DFT results

A Rh_Hf center in m-HfO2 (charge +1, spin 1, about C1 symmetry, nucleus: Hf with 7 O at 2.02 to 2.30 Å, 3.45 Å from the atom with the most spin) was studied in DD-PBE0 on HSE06 geometries (remark: hardly checked against measurements for such a metal; the isotropic part lacks core polarization), where its ¹⁷⁷Hf isotropic hyperfine parameter a_iso equals 4.26 MHz and its ¹⁷⁷Hf anisotropic hyperfine parameter b (A∥ = a + 2b) equals 0.58 MHz.